DFT results

compound & symmetry & case & method & remark & a$_{iso}$(⁹¹Zr) [MHz] \\
\hline
monoclinic ZrO2 & P21/c & Ca on Zr's site next to Ta on Zr's site, charge -2, spin 1/2, about C1 symmetry, nucleus: Zr with 7 O at 2.07 to 2.27 Å, 3.46 Å from the atom with the most spin & HSE & hardly checked against measurements for such a metal; the isotropic part is numerically unsure by about 3 MHz; the isotropic part lacks core polarization & -5.20 \\